hybrid DFT (HSE06) run on WVTiC₃ (P6̄, No. 174) finished: calculated E_g = 0.00 eV